First-principles data

r2SCAN+rVV10 predicts that a surface Zr atom (bonded to 6 O, and to O of the adsorbate; 1.5 Å below the adsorbate-free surface's top heavy atom) beside intact adsorbed EtCOOH on hydroxylated monoclinic ZrO2(-111), with 4.5 bridging OH per nm² (coverage 0.75 per nm²) (remark: at best metastable, as a reacted form is lower; a bond of the surface opens) has a shortest bond length Zr-O of 2.09 Å, a longest bond length Zr-O of 2.29 Å and a bond length Zr-O (to the adsorbate) of 2.22 Å.